First-principles data

When the reaction N-H* + PH2(tBu) → N-PH(tBu)* + H2 (PH2(tBu) = (tert-butyl)phosphine) on amorphous Si₃N₄ film surface with NH₂ and NH site densities of 4.3 and 4.3 nm⁻², respectively (surface cell area 1.16 nm²) is calculated with r²SCAN+rVV10 (remark: one patch of a glass that a learned potential made; the slab has a lower form), the transition-state Bader charge of the reacting N atom is -1.72 e and the transition-state Bader charge of the reacting P atom is 1.46 e.